First-principles data

a-Ta₂O₅ with OH coverage of 4.7 nm⁻², surface O atom (bonded to 2 Ta, and to Al of the adsorbate; 2.5 Å below the adsorbate-free surface's top heavy atom) beside the adsorbed product of the step O-H* + O-AlEt2* → (O)2AlEt* + C2H6 (earlier: AlEt3 monomer binds at O-H and loses Et as C2H6), surface coverage 0.79 nm⁻² by r²SCAN+rVV10 (remark: one small patch, and a learned potential made the glass; the surface is metastable, as it has a lower form; the product may have lower forms) -> shortest bond length O-Ta 1.85 Å, longest bond length O-Ta 2.37 Å, bond length O-Al (to the adsorbate) 1.89 Å